Calculated properties

TaZnGaAl (I4̄m2) was studied in r2SCAN, where its abs. cross section per particle volume (small sphere in water, 400–700 nm) equals 8.3 μm²/μm³ and its abs. cross section per particle volume (small sphere in water, 700–1350 nm) equals 6.9 μm²/μm³.
CoRu₂Al₃ (P4/mmm) was studied in r2SCAN, where its abs. cross section per particle volume (small sphere in water, 400–700 nm) equals 22 μm²/μm³ and its abs. cross section per particle volume (small sphere in water, 700–1350 nm) equals 7.6 μm²/μm³.